Formula; Symmetry; Case; Theory; Remark; ωE (stiffest axis, all other atoms clamped) [cm^-1]; Einstein wavenumber along the intermediate principal axis (all other atoms fixed) [cm^-1]; Single-atom vibrational frequency in the softest direction with all other atoms frozen [cm^-1]
monoclinic ZrO2; P21/c; Be on Zr's site, charge -2, C1 symmetry, atom: the defect's Be, with 3 O and 1 Zr as neighbours; r²SCAN; -; 892; 706; 491
zinc-blende GaAs; F-43m; O on As's site next to a vacancy of Ga, charge 0, C3v symmetry, atom: the defect's O, with 3 Ga as neighbours; r²SCAN; "a nearby empty level may soften the modes too much; another spin is lower in r2SCAN"; 400; 399; 258
zinc-blende InP; F-43m; C on P's site next to C on P's site, charge +2, Cs symmetry, atom: one of the defect's two C, with 1 C and 3 In as neighbours; r²SCAN; -; 1322; 251; 199
GaN; -; complex of a manganese substitutional on gallium and an interstitial beryllium atom, charge +2, Cs symmetry, atom: the defect's Be, with 3 N and 5 Ga as neighbours; r²SCAN; -; 779; 718; 504